DFT results

With LAK, we obtain for Ru2Co2GeSi3 (Pm, no. 6) a density of states within about 0.2 eV of the Fermi energy of 0.406 states/eV per atom, a spin polarization ratio near the Fermi energy of -56.27 % and a max. atomic spin moment ms of 1.080 μ_B.
With DFT (PBE), we obtain for Ba2InBi (Amm2) a density of states within about 0.2 eV of the Fermi energy of 0.641 states/eV per atom and an average electron speed at the Fermi level of 3.075 10⁵ m/s.